## ordered Sc0.5Ga0.5N (P4/mmm), biaxially strained by +1% in the (100) plane
GGA-PBE results
theoretical band gap: 0.00 eV

## RuTiPb2O6 (Pmm2), biaxially strained by -0.8% in the (001) plane
vdW-DF-cx results
magnetic moment: 0.05 μB per atom